Simulation summary

We ran DFT-r2SCAN on Rb₂PbC₂O₆ in R-3m and found that its ΔEf is -1.70 eV per atom.

We ran DFT-r2SCAN on AlInMn₄Mo₂ in R-3m and found that its ΔEf is -0.03 eV per atom.

We ran DFT-PBE on Cr₃GaO₆ in R3 and found that its ΔEf is -1.91 eV per atom.

We ran DFT-r2SCAN on Eu₂CaCl₂F₄ in I4/mmm and found that its ΔEf is -3.74 eV per atom.

When FeOCl in Pmmn is calculated with r2SCAN+rVV10, the ΔEf is -1.47 eV per atom. In experiments on FeOCl (Pmmn), the formation enthalpy is -99.1 kcal/mol (298 K).

We ran DFT-HSE06 on Sb2Si2O7 in Imm2 and found that its ΔEf is -2.14 eV per atom.

When AlGaCo₂Mn₄ in P1 is calculated with DFT-r2SCAN, the ΔEf is -0.18 eV per atom.

We ran DFT-r2SCAN on SrP₄O₁₁ in P2 and found that its ΔEf is -2.40 eV per atom.

When cubic BaF2 in Fm-3m is calculated with PBE0, the ΔEf is -4.07 eV per atom. In experiments on it, the formation enthalpy is -1207.1 kJ/mol (298 K).

We ran DFT-HSE06 on Li₂SiO₃ in Cc and found that its ΔEf is -2.60 eV per atom. When Li2SiO3 (Cmc21) is measured, the formation enthalpy is -390 kcal/mol, or -2.8187 eV/atom (298 K).

We ran DFT-PBE on thortveitite-type Cd2As2O7 in C2/m and found that its ΔEf is -1.22 eV per atom.

When CaMgPd in Pnma is calculated with DFT-r2SCAN, the ΔEf is -0.60 eV per atom.

We ran DFT-PBE on GaV₆Si in Pm-3 and found that its ΔEf is -0.32 eV per atom.

We ran DFT-r2SCAN on InPt₂Ce₂ in P4/mbm and found that its ΔEf is -1.12 eV per atom.

We ran DFT-r2SCAN on MoLiF₄ in P2/c and found that its ΔEf is -2.78 eV per atom.

We ran DFT-PBE on Co₃Fe in Fm-3m and found that its ΔEf is 0.03 eV per atom.

When LaMnPt in Pnma is calculated with DFT-PBEsol, the ΔEf is -0.44 eV per atom.

We ran HSEsol on BiCs₃O₃ in P2₁3 and found that its ΔEf is -1.36 eV per atom.

When NbNa₇SiSe₈ in P1 is calculated with DFT-r2SCAN, the ΔEf is -1.14 eV per atom.

We ran PBE0 on AuRbBr₃ in C2/m and found that its ΔEf is -0.95 eV per atom.

When V₂Cs₃Br₉ in P6₃/mmc is calculated with r2SCAN+U+rVV10, the ΔEf is -1.55 eV per atom.

When V₂B₃ in Cmcm is calculated with DFT-PBE, the ΔEf is -0.81 eV per atom. As measured, it has a formation enthalpy of -345.18 kJ/mol (298 K).

We ran r2SCAN+U on TiF₂ in Amm2 and found that its ΔEf is -3.17 eV per atom.

When CsGeBr₃ in Pmn2₁ is calculated with r2SCAN+rVV10, the ΔEf is -1.21 eV per atom.

We ran r2SCAN+rVV10 on PbPF₇ in P-1 and found that its ΔEf is -2.82 eV per atom.

We ran DFT-r2SCAN on MoNbO₄ in I4₁md and found that its ΔEf is -2.43 eV per atom.

When VFeSb in F-43m (no spin) is calculated with r2SCAN+rVV10, the ΔEf is -0.12 eV per atom.

We ran DFT-r2SCAN on UFeGa in P-62m and found that its ΔEf is -0.13 eV per atom.

We ran DFT-PBE on PbF₂ in Cmcm and found that its ΔEf is -2.25 eV per atom. As measured, PbF2 (orthorhombic, Pnma) has a formation enthalpy of -666.5 kJ/mol (298 K).

We ran r2SCAN+rVV10 on Rb3Bi2Br9 in P321 and found that its ΔEf is -1.35 eV per atom.

We ran DFT-HSE06 on TaRuNa₂O₆ in P2₁/c and found that its ΔEf is -1.97 eV per atom.

When Au₂YCa in Fm-3m is calculated with DFT-PBE, the ΔEf is -0.83 eV per atom.